Simulation summary

compound; space group; case; functional; remark; result
TiSnO4; Pbcn; -; r2SCAN; -; magnetic moment 0.00 μB per atom
BaLa8; P-3; -; r2SCAN+rVV10; -; volume 39.9 Å³ per atom
Ba2GeSi; Amm2; (001) facet; r2SCAN+rVV10; -; surface energy 0.40 J/m²
Cs2AgYCl6; Fm-3m; -; r2SCAN+rVV10; -; magnetic moment 0.00 μB per atom
IrGa; P213; interstitial H; r2SCAN; -; "binding energy of one added H atom -0.52 eV; volume that one added H atom takes up 3.1 Å³; change of the cell's net moment with one H atom added 0.00 μB"
NaCaAlAs2; Cmc21; -; r2SCAN+rVV10; -; volume 24.2 Å³ per atom
Ti2Mo3CoAl2; C2/m; -; r2SCAN; -; volume 14.9 Å³ per atom
V4Pt2C3; P-3m1; -; r2SCAN; -; volume 10.9 Å³ per atom
B2 HfNi; -; -; r2SCAN; -; "spin polarisation of the current, negative for the minority spin 0.00 %; lowest plasma frequency of any direction 6.04 eV; highest plasma frequency of any direction 6.04 eV; resistivity times mean free path 7.2 10⁻¹⁶ Ω m²; resistivity times mean free path, along the best axis 7.2 10⁻¹⁶ Ω m²; resistivity times mean free path, along the worst axis 7.2 10⁻¹⁶ Ω m²"
Ta2Ir5Pd; P4/mmm; (113) facet; r2SCAN; -; surface energy 2.95 J/m²
Ca24Sn3PoO32; Pm-3m; -; r2SCAN; -; magnetic moment 0.00 μB per atom
alpha-VO(SO4); P4/n; -; r2SCAN; -; bulk modulus 50 GPa
ZrCoGe; Pnma; -; r2SCAN; -; formation energy -0.68 eV per atom
Ac2GaN3; Cmcm; -; r2SCAN+rVV10; -; magnetic moment 0.00 μB per atom
PdTi4Te8; P-3m1; (0001) facet, slab: large; the study of adsorption in BEEF-vdW (on RPBE's structures); -; spread of the adsorption energy of Cl over BEEF-vdW's ensemble 0.18 eV
La2MnO4; I4/mmm; (101) surface; r2SCAN; perhaps lowered by a distortion; surface energy 0.70 J/m²
Ti4O; Pmmm; -; r2SCAN; -; "shear modulus 96 GPa; Young's modulus 237 GPa"
Rh4Ge3Sb6Se3; R-3; -; r2SCAN+rVV10; -; magnetic moment 0.00 μB per atom
Sr12BiV7O32; P1; -; r2SCAN; -; "density 4.71 g/cm³; energy above competing phases 22 meV/atom; cohesive energy 5.81 eV/atom"
Lu2Os2O7; Fd-3m; ion: Cu, by: interstitial, directions: 1; a search for hops corrected in HSE06 (with a learned potential, which alone relaxed some or all structures); here with no correction for the supercell's size; migration barrier for interstitial Cu along the easiest path, by HSE06 2.14 eV
Sc2In2S; R-3m; -; r2SCAN+rVV10; -; "shear modulus 27 GPa; Young's modulus 72 GPa"
W5TcAs12; P1; -; r2SCAN; -; magnetic moment 0.00 μB per atom
Cs6NaPb5Br18; P-1; -; r2SCAN+rVV10; -; volume 38.2 Å³ per atom
In15Se14; R-3; -; r2SCAN+rVV10; -; "density 5.26 g/cm³; energy above competing phases 56 meV/atom; cohesive energy 3.25 eV/atom; states at Fermi level 0.21 per eV per atom"